DFT results

PBEsol run on EuRhSi3 (No. 107), (100) surface plane, 6.2 Å film finished: average nearest-neighbour interatomic distance = 2.496 Å, extent of the slab's atomic coordinates along the surface normal = 4.252 Å, shortest interatomic contact = 2.317 Å